## CsCl-type iron monoaluminide, [001]–[110] shear strain: +3%
EAM (force field) results
energy relative to the unstrained structure: 2.401 meV atom⁻¹
shear stress component: 1.912 GPa

## La2TaNbO8 (C2), -0.8% biaxial strain in the (100) plane
r²SCAN results
energy relative to the unstrained structure: 1.215 meV atom⁻¹
average of the two in-plane principal stresses (tension taken as positive): -1.525 GPa

## HfZrTa4Mo2C6 (No. 6), +1.5% (010) biaxial strain, out-of-plane dimension fixed
MACE-MPA-0 (machine-learned potential) results
energy relative to the unstrained structure: 10.98 meV atom⁻¹
average of the two in-plane principal stresses (tension taken as positive): 9.088 GPa

## VCu8 (No. 139), +4.5% uniaxial strain parallel to [001]
SevenNet-0 (machine-learned potential) results
remark: not the ground state
energy relative to the unstrained structure: 5.129 meV atom⁻¹
uniaxial normal stress (compression negative): 3.163 GPa